{"formula": "Re₂WTa₃C", "sg": "#227", "xc": "r2SCAN meta-GGA", "crystal density [g/cm3]": 17.43, "cohesion energy [eV atom⁻¹]": 8.13, "DOS at the Fermi level [per eV per atom]": 0.719}
{"formula": "wurtzite aluminum arsenide", "sg": "#186", "xc": "r2SCAN meta-GGA", "E_f [eV atom⁻¹]": -0.62, "experiment": "AlAs (F-43m): formation enthalpy = -116.3 kJ/mol, or -0.6027 eV/atom (298.15 K)"}
{"formula": "TaNaO₂", "sg": "#194", "xc": "HSE06 hybrid DFT", "volume [Å³ per atom]": 10.8}
{"formula": "Ba3Bi4O12", "sg": "P4/mmm", "xc": "r2SCAN meta-GGA", "volume [Å³ per atom]": 16.5}